DFT results

Q: What does PBEsol at r²SCAN's lattice give for the point defect B_{Ga} in GaAs (tetrahedral Td center with net charge 0)?
A: The mean B–As distance over 4 neighbors of the defect B atom in a 64-site cell with one k-point is 2.168 Å.